Calculated properties

| formula | symmetry | case | method | remark | result |
|---|---|---|---|---|---|
| luzonite Ga3AlAs4 | - | point defect Ge_As, an ordered alloy | HSE06 | not checked against measurements | most positive stable charge 0.00 e; lower end of the stable charge-state range -1 e |
| galena (PbS) | Fm-3m | point defect N_i | r2SCAN+rVV10 with HSE06 band edges | a lower state may be missing; a further charge may be stable; this method missed its lab check | most positive stable charge 0.00 e; lower end of the stable charge-state range -1 e |
| cubic AlP | - | point defect Gd_Al | r2SCAN with HSE06 band edges | a further charge may be stable | most positive stable charge 1 e; lower end of the stable charge-state range 0.00 e |
| HfZrO4 | Cmmm | point defect Co_Hf | DD-RSH-CAM | the carriers may be the host's own; a charge may not be stable; a further charge may be stable; this method missed its lab check | most positive stable charge 3 e |
| InAlP2 | P-4m2 | Pb on Al's site | r2SCAN with HSE06 band edges | this method missed its lab check | most positive stable charge 1 e; lower end of the stable charge-state range -1 e |
| rock-salt PbSe | - | point defect Zr_Pb | HSE06 | a further charge may be stable; this method missed its lab check | most positive stable charge 2 e; lower end of the stable charge-state range 0.00 e |